Simulation summary

| Compound | Symmetry | Functional | Enthalpy of formation [eV atom⁻¹] |
|---|---|---|---|
| orthorhombic ordered Cd0.8Zn0.2O | Cmc2_1 | r2SCAN+rVV10 | -1.34 |